With HSEsol, we obtain for Cd7BeIn16Br32 (C2/m) a mean atomic volume of 31.3 Å³ per atom.
With r2SCAN+rVV10, we obtain for the (001) face of YBO3 (yttrium borate) (P2_1/c) an E_surf of 1.04 J/m^2.
Calculations on C54 TiGe2 (Fddd) with r²SCAN yield a volumetric mass density of 6.76 g/cm³, a formation energy ΔE_cp relative to the most competing phases of 48 meV atom⁻¹, a cohesion energy of 4.54 eV/atom and a DOS at the Fermi level of 0.33 per eV per atom. In the lab, it shows a density of 6.69 g/cm³ (TiSi2 type, X-ray).
With r2SCAN+rVV10, we obtain for Ag2HgSnTe2Se2 (P1) an elastic shear modulus of 12 GPa and a Young's modulus (Y) of 32 GPa.
Calculations on the (101) surface of YRuIn5 (P4/mmm) with r²SCAN yield an electron work function of 3.48 eV.
With r²SCAN, we obtain for Ti3FeNi12 (P-6m2) an average vacancy-set energy of 1.88 eV.
Calculations on the (001) surface of ScTiO (P4/nmm) with r²SCAN yield an adsorption energy of intact NH3 (r²SCAN) of -0.69 eV.
With r²SCAN, we obtain for La5Te3 (Pnma) a heat of formation of -1.31 eV/atom.